At the DFT-r2SCAN level, the (010) surface of In5P2AsSb2 (Cm) (4.4 Å film) shows an IP of 5.28 eV.

At the r2SCAN+rVV10 level, P on the O site in CaH<sub>2</sub>O<sub>2</sub> (P-3m1, trigonal) (1 out of 12) shows a M<sub>tot</sub> per cell of 1 μB and a maximum site-projected spin moment of 0.383 μB.

At the DFT-PBEsol level, the (010) face of GeSiTi (Fdd2, orthorhombic) (d<sub>slab</sub> = 8.6 Å) shows an E<sub>vac</sub> − E<sub>F</sub> of 3.86 eV.

According to DFT-PBE, the (100) face of GaPRu<sub>2</sub> (P2<sub>1</sub>, monoclinic) (d<sub>slab</sub> = 9.5 Å) has an E<sub>vac</sub> − E<sub>F</sub> of 4.53 eV.

Experiment gives the (110) surface of InSb (F-43m) an ionisation energy of 4.84 eV (single crystal, (110) face, 1x1 surface). According to revTPSS, the (110) face of InSb (d<sub>slab</sub> = 9.3 Å) has an IP of 4.60 eV.

According to HSE06@PBE, an isolated sheet of GeSe<sub>8</sub>Sn<sub>3</sub> (P2/m, monoclinic) (number of layers: 1) has a theoretical band gap E<sub>g</sub> of 1.10 eV.

According to PET-OMat-S (machine-learned potential), the (100) face of AlO<sub>4</sub>P (I-4, tetragonal) (d<sub>slab</sub> = 5.1 Å) has a surface formation energy of 0.54 J/m2.

At the DFT-PBEsol level, the (10-11) face of FeNi (R-3m, rhombohedral) (d<sub>slab</sub> = 8.5 Å) shows a surface formation energy of 2.57 J/m2.

At the TPSS level, Ca<sub>2</sub>CrMoO<sub>8</sub> (I-4m2, tetragonal) (remark: doubtful) shows an electron effective mass of 2.09 m_0.

According to DFT (LDA), the (100) face of InN<sub>5</sub>Sc<sub>2</sub>Y<sub>2</sub> (C2/m, monoclinic) (d<sub>slab</sub> = 9.4 Å) has a theoretical band gap E<sub>g</sub> of 0.00 eV.

At the DFT-PBE level, the (001) face of NTi (d<sub>slab</sub> = 6.4 Å) shows a nearest-neighbor distance averaged over all atoms of 2.064 Å, a z<sub>max</sub> − z<sub>min</sub> of the slab's atomic positions of 4.395 Å and a shortest interatomic distance of 1.996 Å.

According to DFT-HSE06, Cd<sub>5</sub>Mg<sub>3</sub>Se<sub>2</sub>Te<sub>6</sub> (Cm, monoclinic) has a theoretical largest eigenvalue gap in the neighborhood of the Fermi level of 1.527 eV and a theoretical gap between the highest occupied and lowest unoccupied levels of 1.527 eV.